Simulation summary

## conversion of surface-bound MoO2Cl2 and SiH3 into surface-bound MoO2Cl and SiH3Cl on Mo(321)
harmonic transition-state theory on RPBE//rev-vdW-DF2 results
remark: only an estimate, as no saddle converged; further bonds break past the saddle
log10 of the site-normalized forward rate constant in s⁻¹ at unit coverages, 200 °C: -4.0
log10 of the site-normalized forward rate constant in s⁻¹ at unit coverages, 300 °C: -0.8
log10 of the site-normalized forward rate constant in s⁻¹ at unit coverages, 400 °C: 1.4
base-10 logarithm of the per-site reverse rate constant in s⁻¹ at 300 °C and unit coverages: 8.5

## surface reaction CHOH_ads → HCO_ads + H_ads on single-crystal Rh(211)
harmonic transition-state theory on optB88-vdW//rev-vdW-DF2 results
remark: the same calculation in rev-vdW-DF2 missed its lab check on barriers
log10 of the forward rate coefficient in s⁻¹ at 200 °C: 8.8
log10 of the forward rate coefficient in s⁻¹ at 300 °C: 9.7
log10 of the forward rate coefficient in s⁻¹ at 400 °C: 10.3
base-10 logarithm of the per-site reverse rate constant in s⁻¹ at 300 °C and unit coverages: 6.8

## CH2CHCHCHCHCHCC* + O* → CHCHCHCHCHCHCC* + OH* step on the (111) surface of Cu
harmonic transition-state theory on r²SCAN+rVV10//rev-vdW-DF2 results
remark: the same calculation in rev-vdW-DF2 missed its lab check on barriers
log10 of the site-normalized forward rate constant in s⁻¹ at unit coverages, 200 °C: 5.7
log10 of the site-normalized forward rate constant in s⁻¹ at unit coverages, 300 °C: 6.9
log10 of the site-normalized forward rate constant in s⁻¹ at unit coverages, 400 °C: 7.8
base-10 logarithm of the per-site reverse rate constant in s⁻¹ at 300 °C and unit coverages: 4.8

## step with initial state cyclo[CCHCHCHCH]* and final state CHCHCHCHC* on Co (0001)
harmonic transition-state theory on optB88-vdW//rev-vdW-DF2 results
remark: the same calculation in rev-vdW-DF2 missed its lab check on barriers
log10 of the forward rate coefficient in s⁻¹ at 200 °C: 7.9
log10 of the forward rate coefficient in s⁻¹ at 300 °C: 8.7
log10 of the forward rate coefficient in s⁻¹ at 400 °C: 9.3
decadic logarithm of the backward rate coefficient in s⁻¹ at 300 °C: 4.5

## bond cleavage in TiI4* giving TiI3* + I* on Si-terminated C54-TiSi2(111) after preadsorption of 17.6 Ti atoms nm⁻², supercell area of 1.36 nm²
harmonic transition-state theory on RPBE//rev-vdW-DF2 results
remark: an adsorbed state may be short-lived; it may split as it lands; may be too fast, as any rise to the separated fragments isn't counted
log10 of the forward rate coefficient in s⁻¹ at 200 °C: 12.4
log10 of the forward rate coefficient in s⁻¹ at 300 °C: 12.5
log10 of the forward rate coefficient in s⁻¹ at 400 °C: 12.5

## surface reaction CH2CHCCH2O_ads → CHCHCCH2O_ads + H_ads on single-crystal Ru(10-11)
harmonic transition-state theory on rev-vdW-DF2 results
remark: this method missed its lab check on barriers
log10 of the forward rate coefficient in s⁻¹ at 200 °C: 11.3
log10 of the forward rate coefficient in s⁻¹ at 300 °C: 11.7
log10 of the forward rate coefficient in s⁻¹ at 400 °C: 11.9
base-10 logarithm of the per-site reverse rate constant in s⁻¹ at 300 °C and unit coverages: 8.5

## surface reaction CH2CHCH(CH2)O_ads → CH2CH(O)CHCH_ads + H_ads on single-crystal Ir(111)
harmonic transition-state theory on RPBE//rev-vdW-DF2 results
log10 of the forward rate coefficient in s⁻¹ at 200 °C: 7.9
log10 of the forward rate coefficient in s⁻¹ at 300 °C: 8.8
log10 of the forward rate coefficient in s⁻¹ at 400 °C: 9.5
base-10 logarithm of the per-site reverse rate constant in s⁻¹ at 300 °C and unit coverages: 8.5

## the reaction Zr(cyclo[CCHCHCHCH])(N(CH3)2)3* → Zr(N(CH3)2)3* + cyclo[CCHCHCHCH]* on Si-terminated ZrSi2(021) (axes c < a < b)
harmonic transition-state theory on RPBE//rev-vdW-DF2 results
log10 of the forward rate coefficient in s⁻¹ at 200 °C: 0.7
log10 of the forward rate coefficient in s⁻¹ at 300 °C: 3.1
log10 of the forward rate coefficient in s⁻¹ at 400 °C: 4.8
base-10 logarithm of the per-site reverse rate constant in s⁻¹ at 300 °C and unit coverages: 1.2

## the reaction SiH3SiH2SiH2* → SiH2SiH2* + SiH3* on Si-terminated tetragonal MoSi2(112)
harmonic transition-state theory on rev-vdW-DF2 results
remark: this method missed its lab check on barriers
log10 of the forward rate coefficient in s⁻¹ at 200 °C: 3.9
log10 of the forward rate coefficient in s⁻¹ at 300 °C: 5.3
log10 of the forward rate coefficient in s⁻¹ at 400 °C: 6.3
base-10 logarithm of the per-site reverse rate constant in s⁻¹ at 300 °C and unit coverages: -2.0

## reaction chain-C6* → CCCC* + C2* on Si-terminated IrSi(011) (axes b < a < c), chain-C6: a chain of bare carbon atoms
harmonic transition-state theory on rev-vdW-DF2 results
remark: this method missed its lab check on barriers
log10 of the forward rate coefficient in s⁻¹ at 200 °C: -4.6
log10 of the forward rate coefficient in s⁻¹ at 300 °C: -1.6
log10 of the forward rate coefficient in s⁻¹ at 400 °C: 0.6
base-10 logarithm of the per-site reverse rate constant in s⁻¹ at 300 °C and unit coverages: 3.2

## the reaction MoO(HCl)N* → MoON* + HCl* on Mo/N-terminated β-Mo2N(001)
harmonic transition-state theory on rev-vdW-DF2 results
remark: this method missed its lab check on barriers
log10 of the forward rate coefficient in s⁻¹ at 200 °C: 7.3
log10 of the forward rate coefficient in s⁻¹ at 300 °C: 8.4
log10 of the forward rate coefficient in s⁻¹ at 400 °C: 9.1
base-10 logarithm of the per-site reverse rate constant in s⁻¹ at 300 °C and unit coverages: 8.5